crystal	symmetry	method	remark	result
Y3LaS6	P2_1/m, No. 11	HSE06 + spin-orbit coupling	-	intrinsic carrier concentration ni at T = 900 K 5.8e+14 cm⁻³
kesterite ZnCu2GeS4	I-4, No. 82	r2SCAN + spin-orbit coupling	The undoped crystal's own electrons and holes change the coefficient by 10 μV/K or more up to 10¹⁸ per cm³ at 900 K, and the second set's often at heavier doping and lower temperature too. Those values hang on the gap, and on giving electrons and holes the same relaxation time. r2SCAN usually makes a gap too narrow. HSE06 gives these bands a gap of 1.91 eV	intrinsic carrier concentration ni at T = 600 K 2.4e+15 cm⁻³; intrinsic carrier concentration ni at T = 900 K 1.8e+17 cm⁻³
BiInPd2Hf2	I-42d, No. 122	r2SCAN + spin-orbit coupling	The undoped crystal's own electrons and holes change the coefficient by 10 μV/K or more up to 10¹⁹ per cm³ at 600 K and up to 10²⁰ at 900 K, and the second set's often at heavier doping and lower temperature too. Those values, of which some even have their sign reversed, hang on the gap, and on giving electrons and holes the same relaxation time. HSE06 gives these bands a gap of 0.46 eV	intrinsic carrier concentration ni at T = 300 K 2.9e+16 cm⁻³; intrinsic carrier concentration ni at T = 600 K 3.6e+18 cm⁻³; intrinsic carrier concentration ni at T = 900 K 2.4e+19 cm⁻³
stannite Cu2CdSnS4	I-42m	HSE06 + spin-orbit coupling	-	intrinsic carrier concentration ni at T = 600 K 6.8e+14 cm⁻³; intrinsic carrier concentration ni at T = 900 K 4.9e+16 cm⁻³
Sc4SeS5	C2/m	r2SCAN + spin-orbit coupling	The undoped crystal's own electrons and holes change the coefficient by 10 μV/K or more up to 10¹⁹ per cm³ at 600 K and up to 10²⁰ at 900 K, and the second set's often at heavier doping and lower temperature too. Those values, of which some even have their sign reversed, hang on the gap, and on giving electrons and holes the same relaxation time. r2SCAN usually makes a gap too narrow. HSE06 gives these bands a gap of 0.95 eV	intrinsic carrier concentration ni at T = 300 K 1.2e+16 cm⁻³; intrinsic carrier concentration ni at T = 600 K 2e+18 cm⁻³; intrinsic carrier concentration ni at T = 900 K 1.4e+19 cm⁻³
SnHgAg2TeS3	Cm, No. 8	HSE06 + spin-orbit coupling	-	intrinsic carrier concentration ni at T = 600 K 4.2e+16 cm⁻³; intrinsic carrier concentration ni at T = 900 K 7e+17 cm⁻³
HgAg2GeSeS3	Cm, No. 8	HSE06 + spin-orbit coupling	-	intrinsic carrier concentration ni at T = 600 K 1.2e+15 cm⁻³; intrinsic carrier concentration ni at T = 900 K 7.7e+16 cm⁻³
Zn2CuCa2P3	P6_3/mmc, No. 194	r2SCAN + spin-orbit coupling	The undoped crystal's own electrons and holes change the coefficient by 10 μV/K or more up to 10¹⁹ per cm³ at 600 K and up to 10¹⁹ at 900 K, and the second set's often at heavier doping and lower temperature too. Those values hang on the gap, and on giving electrons and holes the same relaxation time. r2SCAN usually makes a gap too narrow. HSE06 gives these bands a gap of 0.88 eV	intrinsic carrier concentration ni at T = 300 K 7.1e+15 cm⁻³; intrinsic carrier concentration ni at T = 600 K 1.4e+18 cm⁻³; intrinsic carrier concentration ni at T = 900 K 1.1e+19 cm⁻³